Calculated properties

## tetragonal P4mm PbZr₀.₅Ti₀.₅O₃(001) slab between two Ir-terminated IrAl(001) contacts held at the same potential, 16 cation planes thick, ending in (Zr,Ti)O2 below and PbO above, ordered alloy, CsCl-type IrAl strained to fit the film, abrupt single-domain model, polarized toward the top interface, at the interface that the polarization points away from
r2SCAN+rVV10 results
remark: not checked against measurements; the electrode is strained by up to 5.7%
areal density of contacts from the film's O to the electrode's Ir: 12.6 per nm²
shortest length of contacts from the film's O to the electrode's Ir: 2.05 Å
mean length of contacts from the film's O to the electrode's Ir: 2.06 Å
areal density of contacts from the film's Zr to the electrode's Ir: 12.6 per nm²
shortest length of contacts from the film's Zr to the electrode's Ir: 3.07 Å
mean length of contacts from the film's Zr to the electrode's Ir: 3.08 Å